First-principles data

r2SCAN meta-GGA run on monoclinic ordered K0.5Rb0.5CdIrCl6 (#5) (remark: doubtful) finished: hole mass (harmonic mean over directions) = 3.052 m_e
r2SCAN+rVV10 run on tetragonal CS2 (#136), at 2 GPa (remark: doubtful) finished: hole mass (harmonic mean over directions) = 0.760 m_e
r2SCAN+rVV10 run on ZnSnSSe (P63mc), +1% biaxial strain in the (0001) plane finished: hole mass (harmonic mean over directions) = 0.586 m_e, energy relative to the unstrained cell = 1.492 meV/atom, mean in-plane stress, positive in tension = 0.960 GPa
PBEsol+D3 run on tetragonal ordered Ba0.5Sr0.5Cl2 (#123), +2.4% biaxial strain in the (110) plane finished: hole mass (harmonic mean over directions) = 1.025 m_e, energy relative to the unstrained cell = 6.152 meV/atom, mean in-plane stress, positive in tension = 1.710 GPa
vdW-DF-cx run on trigonal CsLiZrF6 (#149) finished: hole mass (harmonic mean over directions) = 2.634 m_e
TASK run on orthorhombic ordered MgSe0.125Te0.875 (#42), +1.5% biaxial strain in the (100) plane, other dimensions held finished: hole mass (harmonic mean over directions) = 0.793 m_e
r2SCAN+D3(BJ)-ATM run on triclinic C16H11ClO (#1), +1% biaxial strain in the (001) plane finished: hole mass (harmonic mean over directions) = 2.855 m_e
r2SCAN meta-GGA run on trigonal K2BaMnV2O8 (#164), -2% biaxial strain in the (11-20) plane (remark: doubtful) finished: hole mass (harmonic mean over directions) = 8.240 m_e
DFT-LDA run on SnCl3Br (Pmn21) finished: hole mass (harmonic mean over directions) = 2.411 m_e
SCAN run on β-BeO, +1% biaxial strain in the (100) plane finished: hole mass (harmonic mean over directions) = 1.214 m_e, median energy of the optical transitions = 15.09 eV, energy relative to the unstrained cell = 1.684 meV/atom, mean in-plane stress, positive in tension = 4.470 GPa
LDA (VWN) run on trigonal Li2ThBi2 (#164) finished: hole mass (harmonic mean over directions) = 0.275 m_e
BEEF-vdW run on BaSrNb4O12 (P2/m), +2.4% biaxial strain in the (100) plane, other dimensions held (remark: doubtful) finished: hole mass (harmonic mean over directions) = 1.943 m_e